Q: What does r²SCAN+rVV10 give for PtSc$_2$S$_4$ [P$\bar{1}$]?
A: The formation energy per atom is -1.66 eV/atom.

Task: estimate the r²SCAN+rVV10 result for YC$_3$N$_5$ [Cm].
Answer: formation energy per atom -0.44 eV/atom

Task: estimate the r²SCAN+rVV10 result for In$_2$SiTe$_5$ [C2].
Answer: formation energy per atom -0.26 eV/atom

Task: estimate the r2SCAN result for Ca3CSe [Cm].
Answer: formation energy per atom -0.94 eV/atom

Task: estimate the r²SCAN+rVV10 result for InAlSe$_3$ [P6$_1$].
Answer: formation energy per atom -0.85 eV/atom

Q: What does r2SCAN give for Re$_2$Si [Pbam]?
A: The formation energy per atom is -0.25 eV/atom.

Q: What does r²SCAN+rVV10 give for Cu$_2$ZnAs$_2$ [R$\bar{3}$m]?
A: The formation energy per atom is -0.06 eV/atom.

Q: What does r2SCAN give for TaRhZn [P6$_3$/mmc]?
A: The formation energy per atom is -0.40 eV/atom.